When a (11-20)-oriented wurtzite AlN surface (space group P63mc, no. 186) (6.3 Å film) is calculated with DFT (PBE), the surface energy σ is 2.2 J m-2.
When a (010)-oriented monoclinic ordered Cd0.6Zn0.4Se0.8Te0.2 surface (space group Cm, no. 8) (8.6 Å film) is calculated with SCAN (remark: doubtful: it includes the strain energy of another functional's geometry), the surface energy σ is 0.3 J m-2.